Formula  Symmetry  System  Method  Result
ScZrCoZn  P4mm  +1.5% shear strain between [001] and [100]  PET-OMat-S (machine-learned potential)  wavenumber of the lowest-lying optical phonon at the Brillouin zone centre (negative if imaginary) 121.7 cm⁻¹
Hf-Nb-W-Al compound Hf4NbWAl6  C2/m  -  r²SCAN  wavenumber of the lowest-lying optical phonon at the Brillouin zone centre (negative if imaginary) -48.22 cm⁻¹
barium silver gold oxide (Ba2AgAuO4)  C2/m  -  MACE-MPA-0 (machine-learned potential)  wavenumber of the lowest-lying optical phonon at the Brillouin zone centre (negative if imaginary) 46.58 cm⁻¹
In3GaN2As2  Cm  +1% (010) biaxial strain, out-of-plane dimension fixed  PBEsol  wavenumber of the lowest-lying optical phonon at the Brillouin zone centre (negative if imaginary) 45.56 cm⁻¹
cadmium mercury zinc selenide (CdHgZn2Se4)  P-42m  -  Stillinger-Weber (force field)  wavenumber of the lowest-lying optical phonon at the Brillouin zone centre (negative if imaginary) 81.64 cm⁻¹
RuCu8  I4/mmm  at 3 GPa  PET-MAD-S 1.6 (machine-learned potential)  wavenumber of the lowest-lying optical phonon at the Brillouin zone centre (negative if imaginary) 137.4 cm⁻¹
tungsten aluminum oxide (WAlO4)  Cmmm  -  vdW-DF2  wavenumber of the lowest-lying optical phonon at the Brillouin zone centre (negative if imaginary) 157.5 cm⁻¹
Hf2NbCN  R3m  -  PBEsol  wavenumber of the lowest-lying optical phonon at the Brillouin zone centre (negative if imaginary) 101.0 cm⁻¹; phonon-limited in-plane resistivity ρab at 300 K 60.68 uOhm cm; c-axis resistivity due to electron-phonon scattering at 300 K 42.40 uOhm cm; electron-phonon coupling parameter 0.324; average distance an electron travels between collisions at 300 K 6.158 nm
hafnium antimonide (HfSb2)  P4/nmm  +6.75% shear, axes [110] and [001]  PET-OMAD-S (machine-learned potential)  wavenumber of the lowest-lying optical phonon at the Brillouin zone centre (negative if imaginary) 64.06 cm⁻¹
magnesium cadmium zinc selenide (Mg2CdZnSe4)  P-42m  -  PBEsol  wavenumber of the lowest-lying optical phonon at the Brillouin zone centre (negative if imaginary) 50.93 cm⁻¹; average electronic part of the relative permittivity 5.964; isotropically averaged refractive index n(λ → ∞) 2.442; Δn (ne − no) -0.033
Hg2SeTe  P3m1  +0.75% uniaxial strain parallel to [1-100]  Stillinger-Weber (force field)  wavenumber of the lowest-lying optical phonon at the Brillouin zone centre (negative if imaginary) 27.87 cm⁻¹
Sc3Se2S2  C2/m  -  HSE06  wavenumber of the lowest-lying optical phonon at the Brillouin zone centre (negative if imaginary) 102.2 cm⁻¹
SnGeS2  Pm  -  r²SCAN+rVV10  wavenumber of the lowest-lying optical phonon at the Brillouin zone centre (negative if imaginary) 80.24 cm⁻¹; average lattice thermal conductivity at 300 K 2.719 W/(m·K); isotopically pure lattice thermal conductivity κ_pure at 300 K, averaged over x, y and z 2.768 W/(m·K)
CdZn4Se4Te  R3m  at 2 GPa  CHGNet 0.3.0 (machine-learned potential)  wavenumber of the lowest-lying optical phonon at the Brillouin zone centre (negative if imaginary) 15.86 cm⁻¹
CaCo2SiSb  I4mm  +2.4% (001) biaxial strain, out-of-plane dimension fixed  MACE-MPA-0 (machine-learned potential)  wavenumber of the lowest-lying optical phonon at the Brillouin zone centre (negative if imaginary) 118.2 cm⁻¹
titanium palladium germanide (TiPdGe)  F-43m  -  PBEsol  wavenumber of the lowest-lying optical phonon at the Brillouin zone centre (negative if imaginary) 208.2 cm⁻¹; average electronic part of the relative permittivity 21.50; isotropically averaged refractive index n(λ → ∞) 4.637; Δn (ne − no) 0.000